crystalline germanium (Fd-3m) with 3.4×10²⁰ cm⁻³ of magnesium impurities occupying 0.781% of the lattice sites, periodically repeated neutral dopants, lattice constants fixed at the undoped r2SCAN values, no SOC, L-point conduction band edge
functional: r²SCAN
remark: the same calculation in HSE06 missed its lab check
blue shift of the absorption edge of the undoped host at the same hole concentration in jellium: 0.634 eV
optical effective mass of the undoped host with the same number of holes in a jellium background: 0.288 m₀
unscreened intraband plasma energy ħω_p of the undoped host cell charged with an equal number of holes in jellium: 1.81 eV

diamond cubic silicon (Fd-3m, #227), complex formed by the vanadium interstitial and substitutional Au, charge -1, spin 3/2, about C3v symmetry, nucleus: Si with 3 Si at 2.34 to 2.35 Å, 1 Au at 2.46 Å and 1 V at 2.72 Å, 2.72 Å from the atom with the most spin, mean of 3 alike
functional: r2SCAN on HSE06 geometries
remark: sensitive to the k-mesh
site spin magnetisation (Voronoi-cell integration): -0.003 electrons

(001)-oriented monoclinic HfO2 after surface hydroxylation (7.6 × 10¹⁴ OH/cm² in bridging sites), C atom (bonded to H and 2 C; one of 3 alike) of intact adsorbed HfCp(NMe2)3, adsorbate coverage of 0.95 per nm²
functional: HSE06 ΔSCF on r2SCAN+rVV10 geometries
remark: its lab check passed, but had no case like this; partly dissociated, with a bond stretched by over 18%; at best metastable, as a reacted form is lower
C 1s BE (vs. E_vac of the adsorbate-free surface, one-point calibration to experiment): 288.50 eV

hydroxylated α-cristobalite SiO2(101) (single silanols, 4.9 OH/nm²), O atom (in C5H5MgO3; bonded to 2 O) of the adsorbed product of the step O-Mg(C5H5)* + O3 → O-Mg(C5H5O3)* (earlier: MgCp2 binds at O-H and loses Cp as CpH), adsorbate coverage of 0.61 per nm²
functional: r2SCAN ΔSCF on r2SCAN+rVV10 geometries
remark: not checked against measurements; the product may have lower forms
initial-state part of the O 1s shift (relative to O bonded to 2 O in gaseous O3): -5.39 eV

EtSH adsorbed on Cu(100), with half a layer of Cl in fourfold hollows (c(2×2)), non-dissociative adsorption, θ = 0.99 nm⁻²
functional: rev-vdW-DF2
remark: not checked against measurements
E_ads (negative for stable adsorption): -0.29 eV

amorphous indium gallium oxide with an atomic In:Ga ratio of 1:1, O atom (bonded to 2 In and 1 Ga at 1.77 to 2.15 Å), quenched structure 5, no defects
functional: r²SCAN
remark: such values missed their lab check; a learned potential made the glass
¹⁷O quadrupole coupling constant (C_Q): 5.57 MHz
quadrupolar asymmetry: 0.32

Si migration along the hcp Ru (11-21)[1-100] symmetric tilt GB
functional: RPBE
remark: the same calculation in r2SCAN missed its lab check
energy of substitutional Si relative to the lowest-energy Si configuration there: 0.00 eV
relative energy of the substitutional Si–vacancy pair on Ru sites, referenced to the most stable Si state there: 1.60 eV

gas-phase dissociative ionization e⁻ + Mg(OH)(Me-amd) → Mg(Me-amd) + OH⁺ + 2 e⁻, Me-amd: N,N'-dimethylacetamidinato
functional: B2GP-PLYP-D3(BJ)//ωB97X-D3(BJ)
remark: not checked against measurements
minimum energy thermochemically required for the reaction at 0 K: 17.82 eV

solution-phase oxidation of the Ge-Ge linkage of GeH(GeH3)2-GeH3 (a molecular cluster representing germanium) by CH3C(O)OOH together with HF in water, 3 additional explicit water molecules, 1 M preassociated etchant, single-step oxidation
functional: PBE0-D3(BJ)/SMD//B3LYP-D4
remark: this method missed its lab check; B3LYP-D4 and ωB97M-V disagree, so the saddle may be misplaced; ωB97M-V's barriers for Ge and SiGe are far above those from measured etch rates
overall free-energy barrier ΔG‡ (25 °C, largest climb from the reactants or any earlier minimum): 126.9 kJ/mol
lg(k/s⁻¹) per bond from Eyring theory at 25 °C and c(preassociated etchant) = 1 mol/L: -9.4

gaseous SnF4(PMe3), name: tetrafluoro(trimethylphosphine)tin
functional: binary-encounter-Bethe (BEB) theory on G0W0 levels//ωB97X-D3(BJ)
remark: this method missed its lab check
peak electron-impact total ionization cross section (TICS): 19.6 Å²

OH⁻-mediated Si–Ge bond scission in the SiGe model cluster Si(OH)F2-GeH3 in water, microsolvated by 3 extra waters, 1 mol/L etchant, associative route
functional: PBE0-D3(BJ)/SMD//B3LYP-D4
remark: this method missed its lab check
G_rel of the product complex (25 °C, reference: infinitely separated reactants): -125.8 kJ/mol

Si46N32C26H28 model of a-SiCN:H at 21 at% H, reaction Si-N + H2 → Si-H + H-N of one molecule with one Si-N bond, at one 1.84 Å bond picked for a low product, with the attacked Si bonded to 1 N and 3 C, and the leaving N to 3 Si at angles of 84° and 132° to the bond
functional: r2SCAN+rVV10
remark: not checked against measurements; the glass is a bond-switching model; this glass's gap and easiest reactions may be those of defects
relative energy ΔE of the reactant complex (free gas + empty glass = 0): -0.08 eV

amorphous In-Ga-Zn-O (In:Ga:Zn = 1:4:1), O atom (bonded to 1 In and 2 Ga at 1.86 to 2.18 Å), quenched structure 3, no defects
functional: r²SCAN
remark: such values missed their lab check; a learned potential made the glass
¹⁷O quadrupole coupling constant (C_Q): 4.56 MHz
quadrupolar asymmetry: 0.17

Al(C2H5)2Cl(ads) → Al(C2H5)Cl(ads) + C2H5(ads) on Ni2Al3(10-11) with Al termination
functional: rev-vdW-DF2
aluminum-carbon distance in the activated complex (bond being broken): 2.62 Å
imaginary frequency of the transition state (magnitude, rigid slab): 63 cm⁻¹
Bader charge on the adsorbate in the transition state (net): -1.31 e
ZPE difference between transition state and initial state: 0.01 eV

titanium trialuminide (I4/mmm, #139), vacancy-mediated Bi diffusion, Al-site substitutional–vacancy pair, vacancy also on the Al site
functional: PBEsol on r2SCAN geometries
remark: not checked against measurements
binding energy of the solute–vacancy pair (positive values mean binding): 0.48 eV

amorphous In-Ga-Zn oxide (In:Ga:Zn = 1:2:1), O atom (bonded to 1 In and 2 Ga; 3.63 Å from the defect) at an O vacancy holding one H (charge -1; as H on metal; the missing O was bonded to 1 In, 1 Ga and 1 Zn; nearest metals Zn at 1.7 Å, Ga at 1.9 Å, In at 2.6 Å, Ga at 3.0 Å and Ga at 3.4 Å)
functional: LAK on r2SCAN geometries
remark: such values missed their lab check; a learned potential made the glass; it may ionize in a larger cell; metals trap two of the electrons, and in HSE06 such forms are almost never as stable as charge +1
¹⁷O quadrupole coupling constant (C_Q): 4.95 MHz

gaseous WOCl4(thf), name: tetrachlorooxo(tetrahydrofuran)tungsten
functional: G0W0@ωB97X-D3(BJ)//ωB97X-D3(BJ)
remark: not checked against measurements
ionisation energy of occupied level 7, counted from the highest, degenerate levels grouped: 12.9 eV
ionisation energy of occupied level 8, counted from the highest, degenerate levels grouped: 13.0 eV
ionisation energy of occupied level 9, counted from the highest, degenerate levels grouped: 13.5 eV
ionisation energy of occupied level 10, counted from the highest, degenerate levels grouped: 13.5 eV
ionisation energy of occupied level 11, counted from the highest, degenerate levels grouped: 13.7 eV
ionisation energy of occupied level 12, counted from the highest, degenerate levels grouped: 14.3 eV

clean α-Al2O3(1-102) surface, intact adsorbed EtSH, adsorbate coverage of 0.82 per nm²
functional: r2SCAN on r2SCAN+rVV10 geometries
remark: at best metastable, as a reacted form is lower
adsorbate-induced VL shift vs. the surface before adsorption: -0.60 eV

gaseous W(CH3CH2O)Br4
functional: ωB97M-V//ωB97X-D3(BJ)
spin multiplicity of the ground state: 2

α-gallium nitride, complex formed by a S-on-N substitution and a Mn-on-Ga substitution, charge +1, spin 2, about Cs symmetry, nucleus: Ga with 4 N at 1.93 to 1.96 Å, 3.28 Å from the atom with the most spin, mean of 2 alike
functional: r2SCAN on HSE06 geometries
remark: the isotropic part lacks core polarization; in a test radical the isotropic part was over 25% off the all-electron value
isotropic hyperfine parameter a(⁶⁹Ga): 20.4 MHz
⁶⁹Ga anisotropic hyperfine parameter b (A∥ = a + 2b): 1.18 MHz

amorphous InGaZnO4 with 6.9 OH per nm², band of the O-H stretch of weakly hydrogen-bonded OH bonded to Ga (one mode per cell) at the reacting site before the step O-H* + HfCl4 → O-HfCl3* + HCl, 1.2 nm² cell
functional: PBEsol
remark: not checked against measurements; one small patch, and a learned potential made the glass
IR intensity per cell with the field normal to the surface: 0.0 km/mol

zinc-blende gallium arsenide (F-43m, #216), complex formed by a Si-on-As substitution and an O-on-As substitution, charge -1, spin 1/2, about C1 symmetry, nucleus: O with 3 Ga at 1.98 to 2.04 Å, part of the defect, 3.05 Å from the atom with the most spin
functional: PBEsol on HSE06 geometries
remark: this charge is never the stable one
isotropic ¹⁷O hyperfine constant A_iso: -130 MHz
anisotropic ¹⁷O hyperfine coupling constant b (A∥ = a + 2b): -5.17 MHz
electric quadrupole interaction constant eQV_zz/h of O-17: 6.27 MHz
site spin magnetisation (Voronoi-cell integration): 0.080 electrons

lone scandium adatom on suspended monolayer 1H-MoSe2 with one oxygen dopant replacing an Se atom of the upper face
functional: r2SCAN+rVV10
remark: this method missed its lab check
−ΔE_ads at the most stable site, relative to the free atom: 3.74 eV
ETS (through-sheet penetration, free atom = 0): -0.96 eV
energy relative to bulk Sc at its deepest site: 0.45 eV
transition-state energy for passing through the sheet, relative to bulk Sc: 3.24 eV
relative energy of the deepest site (zero: adatom on pristine sheet): -1.74 eV
energy of the penetration transition state referenced to the adatom on the pristine sheet: 1.05 eV

bare Pt(111) surface, surface Pt atom (bonded to 9 Pt, and to Si of the adsorbate; 0.1 Å above the adsorbate-free surface's top heavy atom) beside reacted SiH4 (split into SiH (on Pt) and 3 × H (on Pt)), adsorbate coverage of 0.94 per nm²
functional: PBEsol ΔSCF on r2SCAN+rVV10 geometries
remark: its lab check passed, but had no case like this; other products may be lower
Pt 4f7/2 core-level binding energy relative to EF (calibrated against one experimental peak): 71.38 eV
Pt 4f7/2 core-level shift with respect to the substrate line: 0.32 eV

an N vacancy with added F near the interface of Si2N2O on Si(001), 0.2 Å into the Si from interface 1
functional: HISS
remark: one site in one model; not checked against measurements
energy required to remove the F atom to a free neutral atom at fixed defect charge 0: 5.29 eV
energy required to remove the F atom to a free neutral atom at fixed defect charge -1: 4.17 eV
Eb vs. free F atom (EF = EC of Si, positive if bound): 4.96 eV

bare WO3(001) slab of the monoclinic polymorph, reaction NH3 → NH2* + H* (dissociative adsorption), 1.08 nm² slab cell
functional: r2SCAN+rVV10
remark: the saddle may be that of another motion
transition-state interatomic distance of the H–O bond made in the reaction: 0.96 Å
transition-state interatomic distance of the N–W bond made in the reaction: 1.99 Å
transition-state interatomic distance of the H–N bond broken in the reaction: 3.40 Å
lower bound on the magnitude of the imaginary frequency at the transition state: 152 cm⁻¹

polar orthorhombic (Pca21) Hf0.5Zr0.5O2, Hf16Zr16O64 SQS (one configuration), (011) film strained biaxially by +3%, collective polarization reversal, anions crossing the cation planes, Pbcm-mediated
functional: r2SCAN+rVV10
remark: this method missed its lab check; real films switch at far lower fields
intrinsic coercive field from the maximum slope of the switching path, forward: 13.8 MV/cm
intrinsic switching field from the maximum slope of the energy path, backward: 14.2 MV/cm

(0001) surface of β-Si3N4 with 6.0 F/nm² and 6.0 NH/nm², Al atom (bonded to 3 C, and to F of the surface) of intact adsorbed AlMe3, adsorbate coverage of 0.67 per nm²
functional: r2SCAN+rVV10
remark: at best metastable, as a reacted form is lower
length of the Al–C bond: 1.96 Å
aluminum–fluorine bond distance to the surface: 2.06 Å
height along the surface normal, measured from the adsorbate-free slab's topmost heavy atom: 2.0 Å

pseudomorphic Al0.25Ga0.75N/GaN(0001), N atom (bonded to 4 Ga at 1.86 to 2.01 Å; 3.2 Å from the defect's centre; 4.2 Å into the GaN from the interface at the Ga face (0001) of GaN) at an N vacancy (charge +3; 4.2 Å into the GaN from the interface at the Ga face (0001) of GaN) in a stack
functional: HSE06
remark: one small model of the interface; the alloy is an ordered stand-in
N IAO charge (ground state): -0.84 e

F_i defect in amorphous In-Ga-Zn oxide, cation ratio In:Ga:Zn = 5:1:3
functional: r²SCAN
remark: a learned potential made the glass; not checked against measurements; a lower hop is often missed; one hop doesn't show how mobile it is
standard deviation over sites of the lowest single-hop barrier for F migration, charge -1: 0.31 eV

clean InN(10-10), reaction GaCl3(g) → GaCl2* + Cl* (dissociative adsorption; GaCl2 goes to the In atom and Cl to the N atom) at two top atoms that face each other across a trough (bare In and bare N), 1.61 nm² cell
functional: HSE06-D3(BJ)//r2SCAN+rVV10
remark: not checked against measurements; a carrier lies partly on the slab's underside; its electronic state is in doubt
product energy referenced to the separated reactants: -1.24 eV

third transition state in the aqueous cleavage of the Zr-O bond of ZrF3-OSi(OH)3 (a cluster model of a silicate of Zr) by HF, 3 further explicit waters, etchant at 1 mol/L, a path on which the metal first binds the new group; at this point: Zr-O breaks
functional: ωB97M-V/SMD//B3LYP-D4
Wiberg bond order between the central Zr and the leaving O: 0.09
IAO partial charge of the central Zr: 1.91 e
IAO partial charge of the leaving oxygen atom: -0.90 e